ZrTi2Pt3Si3 (P3m1), +1% biaxial strain in the (0001) plane
functional: SCAN+rVV10
V/N: 17 Å^3/atom